We ran RPBE//rev-vdW-DF2 on an adlayer of Cp on Si/Ti-terminated Ti5Si3(0001) (1.44 nm² cell) (remark: not checked against measurements; the surface itself rearranges; a forced packing, past saturation) and found that its E$_f$ per adsorbate at 4.9 nm⁻² (average, referenced to CH$_4$(g) and H$_2$(g)) is 7.15 eV.
We ran RPBE//rev-vdW-DF2 on an adlayer of MeCp on Si-terminated HfSi(210) (axes b < c < a) (periodic surface cell of 2.14 square nanometres) (remark: not checked against measurements; the surface itself rearranges) and found that its E$_f$ per adsorbate at 3.7 nm⁻² (average, referenced to CH$_4$(g) and H$_2$(g)) is 7.67 eV.
We ran optB88-vdW//rev-vdW-DF2 on an adlayer of atomic O on Al-terminated D023-ZrAl3(110) (1.47 nm² cell) (remark: not checked against measurements; the surface itself rearranges; lies above a mixture of thinner and denser layers in rev-vdW-DF2) and found that its mean reaction energy per adsorbate for forming the adlayer from O$_2$(g), at 8.2 nm⁻² is -4.52 eV, its mean reaction energy per adsorbate for forming the adlayer from O$_2$(g), at 12.2 nm⁻² is -4.56 eV and its mean reaction energy per adsorbate for forming the adlayer from O$_2$(g), at 16.3 nm⁻² is -4.63 eV.
We ran rev-vdW-DF2 on an adlayer of atomic Si on Ir(100) (1.19 nm² cell) (remark: lies above a mixture of thinner and denser layers in rev-vdW-DF2) and found that its E$_f$ per adsorbate at 8.4 nm⁻² (average, referenced to SiH$_4$(g) and H$_2$(g)) is -1.91 eV.
We ran optB88-vdW//rev-vdW-DF2 on a layer of adsorbed C$_2$H$_5$ on the Al/Cu-terminated (001) facet of η2-CuAl (lattice axes ordered b < c < a) (periodic surface cell of 1.23 square nanometres) (remark: not checked against measurements) and found that its E$_f$ per adsorbate at 0.8 nm⁻² (average, referenced to CH$_4$(g) and H$_2$(g)) is 0.54 eV, its E$_f$ per adsorbate at 2.4 nm⁻² (average, referenced to CH$_4$(g) and H$_2$(g)) is 0.59 eV, its E$_f$ per adsorbate at 3.2 nm⁻² (average, referenced to CH$_4$(g) and H$_2$(g)) is 0.59 eV, its E$_f$ per adsorbate at 4.1 nm⁻² (average, referenced to CH$_4$(g) and H$_2$(g)) is 0.60 eV, its E$_f$ per adsorbate at 4.9 nm⁻² (average, referenced to CH$_4$(g) and H$_2$(g)) is 0.69 eV and its E$_f$ per adsorbate at 5.7 nm⁻² (average, referenced to CH$_4$(g) and H$_2$(g)) is 0.77 eV.
When an adlayer of atomic Cl on Al/Cu-terminated θ-CuAl2(101) (1.41 nm² cell) is calculated with optB88-vdW//rev-vdW-DF2 (remark: not checked against measurements; the surface itself rearranges), the mean reaction energy per adsorbate for forming the adlayer from Cl$_2$(g), at 7.1 nm⁻² is -2.28 eV, the mean reaction energy per adsorbate for forming the adlayer from Cl$_2$(g), at 8.5 nm⁻² is -2.21 eV and the mean reaction energy per adsorbate for forming the adlayer from Cl$_2$(g), at 9.9 nm⁻² is -2.15 eV.
When CN overlayer on Rh(100) (periodic surface cell of 1.16 square nanometres) is calculated with RPBE//rev-vdW-DF2, the adsorbate formation energy, averaged over all adsorbates at 0.9/nm², with respect to CH$_4$(g), NH$_3$(g) and H$_2$(g) is 2.12 eV, the adsorbate formation energy, averaged over all adsorbates at 3.4/nm², with respect to CH$_4$(g), NH$_3$(g) and H$_2$(g) is 2.19 eV, the adsorbate formation energy, averaged over all adsorbates at 5.2/nm², with respect to CH$_4$(g), NH$_3$(g) and H$_2$(g) is 2.28 eV, the adsorbate formation energy, averaged over all adsorbates at 6.9/nm², with respect to CH$_4$(g), NH$_3$(g) and H$_2$(g) is 2.40 eV, the adsorbate formation energy, averaged over all adsorbates at 8.6/nm², with respect to CH$_4$(g), NH$_3$(g) and H$_2$(g) is 2.82 eV and the adsorbate formation energy, averaged over all adsorbates at 10.3/nm², with respect to CH$_4$(g), NH$_3$(g) and H$_2$(g) is 3.12 eV.
When CH$_3$CH(CH$_2$)CH$_3$/Ni$_2$Al$_3$(10$\bar{1}$1) adlayer system with Al termination (periodic surface cell of 1.21 square nanometres) is calculated with RPBE//rev-vdW-DF2 (remark: not checked against measurements; a forced packing, past saturation), the E$_f$ per adsorbate at 5.8 nm⁻² (average, referenced to CH$_4$(g) and H$_2$(g)) is 4.17 eV, the E$_f$ per adsorbate at 6.6 nm⁻² (average, referenced to CH$_4$(g) and H$_2$(g)) is 4.92 eV and the E$_f$ per adsorbate at 8.3 nm⁻² (average, referenced to CH$_4$(g) and H$_2$(g)) is 7.08 eV.